Simulation summary

TiPd6In(001) surface (P4/mmm), PdIn-terminated, with 2 Pd beneath | r2SCAN | WF 4.09 eV
MgRh6As4(10-11) surface (P-6m2), As-terminated, with 2 Rh beneath | r2SCAN | WF 4.82 eV
Y2Ni2Sn(101) surface (Immm), terminated by half a plane of Ni, with Y beneath | r2SCAN | WF 3.63 eV
LaIr5(10-10) surface (P6/mmm), Ir-terminated, with 2 Ir beneath | r2SCAN | WF 5.71 eV
Ta3Ge(001) surface (P4_2/n), terminated by Ta (out of TaGe), with Ge (out of TaGe) and Ta beneath | r2SCAN | WF 4.35 eV
V2W2Mo3 (C2/m), (001) surface, ending in half a plane of Mo over V | r2SCAN | WF 3.66 eV
Sc3ZnN(111) surface (Pm-3m), Sc3Zn-terminated, with N beneath | r2SCAN | WF 4.19 eV
HoPdBi(100) surface (F-43m), Pd-terminated, with HoBi beneath | r2SCAN | WF 3.48 eV
TiCuGe (Pnma), (001) surface, ending in half a plane of Cu over Ge | r2SCAN | WF 4.38 eV
beta′-AgZn (Pm-3m), (111) surface, ending in half a plane of Ag over Zn | r2SCAN | WF 4.26 eV
LaPtGa2Al4(100) surface (P4/mmm), Ga2Al2-terminated, with LaPtAl2 beneath | r2SCAN | WF 4.74 eV
Sc3IrZn2(110) surface (Cmmm), Zn-terminated, with Sc and Ir beneath | r2SCAN | WF 3.86 eV
La6SbP2Te3(20-1) surface (C2/m), terminated by half a plane of Te, with 3 La beneath | r2SCAN+rVV10 | WF 4.39 eV
LaMg4Pd (Pmma), (001) surface, ending in La over 2 Mg | r2SCAN | WF 2.78 eV
anti-Th3P4-type Pr4Bi3(110) surface, terminated by half a plane of Bi, with Pr beneath | r2SCAN+rVV10 | WF 3.45 eV
Nb5Si3 (I4/mcm), (101) surface, ending in Nb over Si | r2SCAN | WF 3.91 eV